{"compound": "TlAsS₂O₈", "space_group": "R3̄", "method": "r²SCAN", "energy above hull [meV/atom]": 45, "cohesive energy [eV/atom]": 4.06, "density [g/cm³]": 4.51, "formation energy with spin-orbit coupling [eV/atom]": -1.248}
{"compound": "FrAgThS3", "space_group": "Cmcm", "method": "r²SCAN+rVV10", "energy above hull [meV/atom]": 0.0, "density [g/cm³]": 6.27, "formation energy with spin-orbit coupling [eV/atom]": -1.639}
{"compound": "PuRb₂HCl₆", "space_group": "P1̄", "method": "r²SCAN+rVV10", "energy above hull [meV/atom]": 92, "cohesive energy [eV/atom]": 3.57, "density [g/cm³]": 3.59, "formation energy with spin-orbit coupling [eV/atom]": -1.996}
{"compound": "PuRb₂F₅", "space_group": "Pnma", "method": "r²SCAN+U", "energy above hull [meV/atom]": 0.0, "density [g/cm³]": 5.63}